DFT results

Calculations on a supported Au_6 cluster on Mo(110) with a half-monolayer (2×1) adlayer of O in 3-fold hollows (best structure from the search, no reaction with the substrate) with PBEsol (remark: the same calculation in r2SCAN+rVV10 missed its lab check; a larger cell may hold a lower, longer shape) yield an island binding energy per atom with respect to well-separated adatoms (> 0 if bound) of 0.01 eV, an energy to remove one atom from the cluster as an isolated adatom of 0.04 eV, a formation energy per atom with respect to bulk metal of 0.48 eV, an energy released per atom on forming the adsorbed cluster from free gas-phase atoms (positive if exothermic) of 3.25 eV, a fragmentation energy into adsorbed clusters of 4 and 2 atoms of -0.38 eV and a fragmentation energy into adsorbed clusters of 3 and 3 atoms of -1.17 eV.